Calculated properties

When Ta2CrOs (No. 225) is calculated with phonons alone in PBEsol, at 300 K, the 300 K mean free path of conduction electrons is 30.4 nm.
When PtTe (No. 166) is calculated with phonons alone in PBEsol, at 300 K, the 300 K mean free path of conduction electrons is 9.2 nm.
We ran phonons alone in PBEsol, at 300 K on Li2Rh2PdZn (No. 187) and found that its 300 K mean free path of conduction electrons is 13.9 nm.
We ran phonons alone in PBEsol, at 300 K on half-Heusler ZrRuSb and found that its 300 K mean free path of conduction electrons is 1.9 nm.
When Li2PdAu (Fm-3m) is calculated with phonons alone in r²SCAN, at 300 K, the 300 K mean free path of conduction electrons is 25.7 nm.
We ran phonons alone in PBEsol, at 300 K on AcNiSi3 (No. 107) and found that its 300 K mean free path of conduction electrons is 15.3 nm.
When Lu2PS (R-3m) is calculated with phonons alone in PBEsol, at 300 K, the 300 K mean free path of conduction electrons is 11.1 nm.
We ran phonons alone in r²SCAN, at 300 K on fluorite-type PtAl2 and found that its 300 K mean free path of conduction electrons is 13.2 nm.
We ran phonons alone in PBEsol, at 300 K on cubic ReO3 (No. 221) and found that its 300 K mean free path of conduction electrons is 26.1 nm.
When Li2BeSi (No. 166) is calculated with phonons alone in PBEsol, at 300 K, the 300 K mean free path of conduction electrons is 16.2 nm.
When cuprostibite (Cu2Sb) is calculated with phonons alone in PBEsol, at 300 K, the 300 K mean free path of conduction electrons is 12.8 nm.
We ran phonons alone in PBEsol, at 300 K on TiGeSb (No. 129) and found that its 300 K mean free path of conduction electrons is 8.7 nm.
We ran phonons alone in PBEsol, at 300 K on LaCoIn5 (No. 123) and found that its 300 K mean free path of conduction electrons is 13.2 nm.
We ran phonons alone in PBEsol, at 300 K on LiPdSb (Cmcm) and found that its 300 K mean free path of conduction electrons is 11.6 nm.
When Y3GaBr3 (No. 221) is calculated with phonons alone in PBEsol, at 300 K, the 300 K mean free path of conduction electrons is 14.5 nm.
When CaLa3H8 (No. 221) is calculated with phonons alone in PBEsol, at 300 K, the 300 K mean free path of conduction electrons is 7.7 nm.
We ran phonons alone in r²SCAN, at 300 K on Li2PdAg2 (R-3m) and found that its 300 K mean free path of conduction electrons is 30.1 nm.
When BaPdBi (No. 187) is calculated with phonons alone in PBEsol, at 300 K, the 300 K mean free path of conduction electrons is 3.3 nm.
We ran phonons alone in PBEsol, at 300 K on NiCuZn (No. 25) and found that its 300 K mean free path of conduction electrons is 23.4 nm.
When YNiAl4Ge2 (No. 166) is calculated with phonons alone in PBEsol, at 300 K, the 300 K mean free path of conduction electrons is 20.8 nm.
We ran phonons alone in PBEsol, at 300 K on CsCl-type ScIr and found that its 300 K mean free path of conduction electrons is 90.0 nm.
We ran phonons alone in PBEsol, at 300 K on VRe (Pm-3m) and found that its 300 K mean free path of conduction electrons is 12.1 nm.
We ran phonons alone in PBEsol, at 300 K on Ca2MgAl3 (No. 166) and found that its 300 K mean free path of conduction electrons is 9.3 nm.
We ran phonons alone in PBEsol, at 300 K on Pd4AgCdP (P4/mmm) and found that its 300 K mean free path of conduction electrons is 21.8 nm.